DFT results

the reaction Ru(dmbd)(CO)3* → Ru(CH3C(CH)C(CH2)CH3)(CO)3* + H* on Ru(10-15) precovered with 1.2 dmbd per nm², 1.69 nm² cell, dmbd: 2,3-dimethylbutadiene by rev-vdW-DF2 (remark: this method missed its lab check on clean surfaces' barriers; the clean surface was searched harder than the layer; it binds differently on the clean surface) => change in transition-state energy from the clean surface, with both energies relative to the gas 0.61 eV
CH3OH* dissociation into CH2OH* + H* on the Mo(110) surface at an acac coverage of 2.3 nm⁻², 1.75 nm² cell, acac: acetylacetonate by RPBE//rev-vdW-DF2 (remark: the layer has a lower arrangement that the search missed; the barrier may be too high, as the path starts above the reactants' lowest state; the clean surface's cell may differ in width) => change in transition-state energy from the clean surface, with both energies relative to the gas 0.66 eV